Computed values

LiCuHf2Se5 (space group Cmcm, #63), two-dimensional (2D) nanosheet, 1 layer thick by PBEsol → electron affinity χ 4.28 eV
eta2-AlCu(100) surface (space group C2/m, #12), d_slab = 6.0 Å by revPBE → workfunction 4.05 eV
ilmenite NiTiO3(0001) surface (space group R-3, #148), d_slab = 9.2 Å by PBEsol+U → ionization potential 5.63 eV
wurtzite CdS(11-20) surface (space group P63mc, #186), d_slab = 10.3 Å by r2SCAN+rVV10 → surface formation energy 0.55 J/m2
CaZn3O4 (space group Amm2, #38) by r2SCAN → calculated minimum direct band gap 1.649 eV
Pt2Pd3, thin (100)-oriented layer, ~8 Å slab cut parallel to {211} of the cubic parent structure, with Zn occupying the outermost Pd sites by PBE → average distance from each atom to its closest neighbor 2.643 Å, thickness excluding van der Waals radii 6.806 Å, shortest interatomic distance between a substituted site and the remainder of the film 2.597 Å
Pt4Bi7Sb (space group R3, #146) by PBEsol → a 9.393 Å, lattice parameter c 11.76 Å
Si3CGe2 (space group P3m1, #156) by rSCAN → calculated electronic gap between occupied and empty levels 0.000 eV
MnRh (space group Pm-3m), (110) surface, 12.5 Å film by LDA → calculated bandgap energy 0.00 eV
TiSnS3Se (space group P3m1, #156), Sb replacing S (site 1 of 3), +1.6% biaxial strain in the (0001) plane, 1/12 doping by optB88-vdW → calculated electronic gap between occupied and empty levels 0.000 eV
NbSi7C8 (space group P3m1), Ga substituting for Si (site 6 of 7), 14.3% Ga by LDA → D(E) averaged from about 0.4 eV below to about 0.4 eV above EF 0.157 states/eV per atom
MoSi2-type CuZr2(001) surface, d_slab = 22.1 Å by PBEsol → surface formation energy 2.31 J/m2
W3MoSSe7 (space group P3m1), neutral S-on-Se antisite (site 7 of 7), 36-atom cell by HSE06@PBE → calculated largest gap near EF 1.276 eV, calculated electronic gap between occupied and empty levels 1.276 eV
BaTe, (110) film, about 10 Å thick, with Sr for the outermost Ba by PBEsol → electron affinity χ 2.80 eV
Zn2SnSiN4 (space group Pc) by revTPSS → me* 0.18 m_e
PtCoCuNi5 (space group I212121) by PBE → density ρ 10.84 g/cc, average distance from each atom to its closest neighbor 2.494 Å, a 5.110 Å, length of lattice vector b 5.110 Å, lattice parameter c 14.34 Å, mean separation ⟨d⟩ between nickel and its 12 closest neighbors 2.548 Å